DFT results

Formula, Space group, Case, Theory, Surface energy [J/m²]
(0001) MoNb4Ti2Hf surface, R3m, -, r2SCAN meta-GGA, 2.34
(20-21) ordered Zr0.25Ti0.75 surface, P6/mmm, -, r2SCAN meta-GGA, 1.85
(221) L12 Ga3Sc surface, -, -, r2SCAN meta-GGA, 1.04
Sr4Ta3VO12, P4/mnc, (110) surface, r2SCAN meta-GGA, 1.31
Pd5Cu2In2, P4/mmm, (301) surface, r2SCAN meta-GGA, 1.24
Ba2CeS4, Pbam, (110) surface, r2SCAN+rVV10, 0.69
(100) half-Heusler SnIrTa surface, -, -, r2SCAN+rVV10, 2.83
Sc7Ti2TaN10, P-1, (120) surface, r2SCAN meta-GGA, 1.43
(120) ordered CaHf0.25Ti0.75SiO5 surface, P-1, -, r2SCAN meta-GGA, 0.82
CaSb2O4, P42/mbc, (201) surface, r2SCAN meta-GGA, 0.44
(110) Al2Cs2OSe3 surface, P-1, -, r2SCAN meta-GGA, 0.09
(001) WP surface, I41md, -, r2SCAN meta-GGA, 2.08
(0001) CuSr2O2Cl surface, R-3m, -, r2SCAN+rVV10, 0.68
IrSn, P-62m, (10-12) surface, r2SCAN meta-GGA, 1.43
(10-1) Tb2OBr3 surface, C2/m, -, r2SCAN+rVV10, 0.21
MgPdSn, Pnma, (201) surface, r2SCAN meta-GGA, 0.98